LiSiON (space group Pca21) (at 600 K) was studied in r²SCAN, where its median free path (heat carriers) equals 23 nm, its median speed (heat carriers) equals 5.0 km/s and its median lifetime (heat carriers) equals 4.2 ps.
Within r²SCAN, ZrPbO4 (space group I4_1md) (remark: signs depend on the cell's orientation) is found to have a Pockels coefficient (r13) of 2.04 pm/V, a Pockels coefficient (r51) of -1.28 pm/V and a Pockels coefficient (r33) of 0.20 pm/V.